* yttrium indium sulfide (YInS3) (P2_1/m, no. 11): HSE calculated energy gap 3.0 eV
* cesium lutetium sulfide (CsLuS2) (P6_3/mmc, no. 194): HSE calculated energy gap 3.1 eV